Compound & Case & Method & Remark & Ionization potential [eV] \\
\hline
Bi2Br3I3 & sheet, +4.8% uniaxial strain in its plane, at right angles to a shortest lattice vector & HSE06@PBE & doubtful & 7.3 \\
InBCO & 2D sheet & DFT-r2SCAN & doubtful & 7.4 \\
ZrNBr & 2D sheet, +2% in-plane biaxial strain & optB88-vdW & - & 6.7 \\
ordered MoS0.5Se1.5 & 2D sheet, +2.25% in-plane biaxial strain & DFT (LDA) & doubtful & 5.4 \\
VOCl & 2D sheet & r2SCAN+rVV10 & - & 5.8 \\
HfO2 & 2D sheet, +2.4% in-plane biaxial strain & DFT-PBEsol & - & 7.7 \\
W2S3Se & sheet, +3% biaxial strain in its plane & DFT-HSE06 & doubtful & 5.7 \\
ScSbSe2Te & 2D sheet, +2% in-plane biaxial strain & RPBE & doubtful & 6.0 \\